Calculated properties

HSE06 on r2SCAN geometries gives an O atom (bonded to 1 In, 2 Ga and 1 Zn; to 1 In and 2 Ga without the defect; 3.67 Å from the defect) at an O vacancy holding one H (charge -1; as H on metal; the missing O was bonded to 1 In, 1 Ga and 2 Zn; nearest metals Ga at 1.9 Å, Zn at 2.1 Å, In at 2.3 Å, Ga at 2.4 Å and Zn at 2.5 Å) in InGaZnO$_{4}$ quenched into the amorphous state at 270 K ps⁻¹ (remark: such values missed their lab check; a learned potential made the glass; metals trap two of the electrons, and in HSE06 such forms are almost never as stable as charge +1) a NQCC C_Q for ¹⁷O of 2.26 MHz.